Computed values

Compound	Space group	Case	Functional	Result	lab value
rock-salt ZrC	Fm-3m	neutral Zr vacancy, 32-atom cell	GGA-PBEsol	average outward breathing displacement of the defect's nearest neighbours 0.100 Å; maximum atomic displacement in the host lattice 0.100 Å	-
hexagonal NbC (niobium(IV) carbide)	P-6m2, hexagonal	-	GGA-PBEsol	cell parameter a 3.027 Å; unit-cell parameter c 2.860 Å; mass density 7.679 g/cm3; mean NN distance 2.258 Å; mean separation ⟨d⟩ between niobium and its 6 closest neighbors 2.258 Å	NbC (Fm-3m): density 7.78 g/cm³ (theoretical density)
orthorhombic FeCoPt	Imm2, orthorhombic	-	MACE-MPA-0 (machine-learned potential)	polycrystalline shear modulus in the Voigt-Reuss-Hill approximation 79.84 GPa; E_Hill 211.6 GPa; Poisson's ratio (Hill) 0.325; longitudinal acoustic velocity (polycrystalline average) 4.864 km/s; transverse elastic wave velocity in the polycrystal 2.475 km/s; elastic Debye temperature θ_D 349.8 K	-
zinc blende SiGe	F-43m, cubic	(110) face, 17.8 Å film, hydrogen-capped	r2SCANh	ionization potential (IP) 4.84 eV	-